Calculated properties

Calculations on Mn4Fe10Hg3 [P-4m2] with r2SCAN yield a net moment of 0.00 μB/atom.
With r2SCAN, we obtain for NaSc9N9 [P4/mmm] (remark: the magnetic order is undecided) a net moment of 0.04 μB/atom.
With r2SCAN, we obtain for Li2InRhF8 [P21212] a net moment of 0.00 μB/atom.
Calculations on KTa(BO3)2 [R-3] with r2SCAN yield a net moment of 0.00 μB/atom.
Calculations on KNa7 [Fm-3m] with r2SCAN yield a net moment of 0.00 μB/atom.
Calculations on Zr2TaWC4 [R-3m] with r2SCAN yield a net moment of 0.00 μB/atom.
Calculations on zinc silicon phosphide (ZnSiP2) [Pca21] with HSE06 yield a net moment of 0.00 μB/atom.
Calculations on titanium tribromide (TiBr3) [Fddd] with rev-vdW-DF2 (remark: the magnetic order is undecided) yield a net moment of 0.25 μB/atom.
Calculations on BaCa2Br6 [P-31m] with r2SCAN0 yield a net moment of 0.00 μB/atom.
Calculations on C15 NbCo2 [Fd-3m] with r2SCAN yield a net moment of 1.11 μB/atom.
With HSE06, we obtain for HgO [Pnma] a net moment of 0.00 μB/atom.
With r2SCAN, we obtain for Ca5MgO6 [P-3m1] a net moment of 0.00 μB/atom.
Calculations on Ba2Mg14Pt8Cu21 [R3m] with r2SCAN yield a net moment of 0.00 μB/atom.
With r2SCAN, we obtain for Hf3O [R-3c] a net moment of 0.00 μB/atom.
With r2SCAN+rVV10, we obtain for LiPt2Al [I4/mmm] a net moment of 0.00 μB/atom.
Calculations on La2Te2S [Cmc21] with r2SCAN+rVV10 yield a net moment of 0.00 μB/atom.
With r2SCAN, we obtain for LaPaO4 [P4/mmm] a net moment of 0.00 μB/atom.
Calculations on magnesium orthotitanate (Mg2TiO4) [P2/c] with r2SCAN yield a net moment of 0.00 μB/atom.
With r2SCAN, we obtain for Ir6GaSn2B3 [P-62m] a net moment of 0.00 μB/atom.
With r2SCAN+rVV10, we obtain for Er2RhSi3 [Fddd] (remark: 4f moments left out) a net moment of 0.00 μB/atom.
With r2SCAN, we obtain for Hf5Hg3N3 [P63mc] a net moment of 0.00 μB/atom.
With r2SCAN+rVV10, we obtain for Na2MgCl4 [Fd-3m] a net moment of 0.00 μB/atom.
With r2SCAN+rVV10, we obtain for Al2GeTe2 [P-3m1] a net moment of 0.00 μB/atom.
Calculations on KMg7Zn15GaN16 [P3m1] with r2SCANh yield a net moment of 0.00 μB/atom.